Simulation summary

Compound, Space group, System, Functional, Remark, Result
cubic Ga12PtY4, Im-3m, "Sn substitutional on Ga (12-fold site), 1 in 24", GGA-PBEsol, doubtful, density of states within about 0.4 eV of the Fermi energy 0.296 states/eV per atom
TaMoN, P4/nmm, "Lu substituting for Ta, 1 in 8", r2SCAN+SOC, -, density of states within about 0.4 eV of the Fermi energy 0.247 states/eV per atom
tetragonal AlNi2Hf2Sb, I-42d, -, HISS+SOC, -, calculated lowest direct bandgap 0.534 eV; orientationally averaged effective hole mass (harmonic average) 0.556 m_e
tetragonal NbRuO4, P-42_1m, "F substitutional on O (next to 1 Nb and 2 Ru), 1 in 16", GGA-PBEsol, -, substitution energy 0.23 eV
orthorhombic HfNAt, Pmmn, "freestanding sheet, 2 layers", HSE06+D3, -, conduction-band effective mass 0.26 m_e
orthorhombic Ru5Mn, Amm2, -, DFT-LDA, doubtful: it includes the strain energy of another functional's geometry, ΔEf 0.01 eV per atom
tetragonal Ni2SmSb2(100), P4/nmm, 4.4 Å film, GGA-PBEsol, not the ground state, density of states within about 0.2 eV of the Fermi energy 2.304 states/eV per atom; spin polarization near EF 73.03 %; maximum atom-resolved spin moment 5.532 μB
Y2Pt3PdGa4, C222, "Ge substituting for Ga (site 2 of 3), 1 in 12", DFT-LDA, -, density of states within about 0.4 eV of the Fermi energy 0.526 states/eV per atom